We ran HSE06 on r²SCAN geometries on an O atom (bonded to 3 In and 1 Zn; 3.25 Å from the defect) at an O vacancy (charge 0; the missing O was bonded to 2 In, 1 Ga and 1 Zn; nearest metals Ga at 2.2 Å, Zn at 2.2 Å, In at 2.3 Å, In at 2.6 Å and In at 3.0 Å) in amorphous In-Ga-Zn oxide (In:Ga:Zn = 2:1:1) (remark: such values missed their lab check; a learned potential made the glass; includes a lasting rearrangement of the glass) and found that its ¹⁷O quadrupole coupling constant (C_Q) is 1.91 MHz.